Simulation summary

Task: estimate the LAK on r2SCAN geometries result for an O atom (bonded to 2 In and 2 Zn; 2.80 Å from the defect) at interstitial H (charge -1; as H on metal; nearest metals Zn at 1.7 Å, In at 1.8 Å, Zn at 2.5 Å, In at 2.8 Å and Zn at 3.3 Å) in amorphous In-Zn oxide (In:Zn = 1:1) (remark: such values missed their lab check; a learned potential made the glass; usually not the lowest form at this charge; the sign means little, as η is near 1).
Answer: NQCC C_Q for ¹⁷O -3.08 MHz